[HSE06] B2 NiAl in Pm-3m, Pd substituting for Al, 1 in 16: density of states within about 0.4 eV of the Fermi level = 0.308 states/eV per atom